| formula | symmetry | theory | remark | ΔEf [eV per atom] |
|---|---|---|---|---|
| Nb2Cd3SbP3 | R3m | LAK | doubtful: it includes the strain energy of another functional's geometry | 0.0 |
| InGaS2 | P63mc | SevenNet-0+D3(BJ) (machine-learned potential) | - | -0.6 |
| BaSrZr2O6 | Imm2 | DFT-PBE | doubtful: it includes the strain energy of another functional's geometry | -3.3 |
| Ga2Al2Sb3As | P3m1 | DFT-PBE | doubtful: it includes the strain energy of another functional's geometry | -0.2 |
| TiVSi4 | Amm2 | PW91 | doubtful: it includes the strain energy of another functional's geometry | -0.4 |
| Ga3AlN4 | Pm | DFT-PBEsol | - | -0.8 |
| Ag4SO | P-43m | BLYP | - | -0.2 |
| CdZnSnO4 | Imma | optB88-vdW | - | -1.7 |